Crystal  Space group  Functional  Computed VBM–CBM gap [eV]  expt.
BaCa7Br8F8  P4mm  DD-r²SCANH with spin-orbit coupling  7.74  -
LuAuO2  P63/mmc  HSE  3.55  -
orthorhombic YTeBr  Pmmn, No. 59  r²SCAN+rVV10  1.59  -
α-GeTe  -  r²SCAN+rVV10  0.51  optical gap = 0.5 eV
cubic Pb4PdSe4  P-43m, No. 215  HSE  0.00  -
cubic Li2ScIn  Fm-3m, No. 225  GGA-PBEsol  0.00  -
Pb2(BO3)F  P63/m  HSE  4.44  -
monoclinic VO2F·H2O  Cm, No. 8  DD-r²SCANH  5.07  -
tetragonal HgMnS2  P-4m2, No. 115  r²SCAN  1.16  -
hexagonal BN  P63mc, No. 186  HSE  5.35  BN (phase not stated): band gap = 6.4 eV (300 K, indirect)
rhombohedral NaZr2(PO4)3  R-3c, No. 167  DD-r²SCANH with spin-orbit coupling  8.41  -
KCuI2  I4/mcm  HSE  3.76  -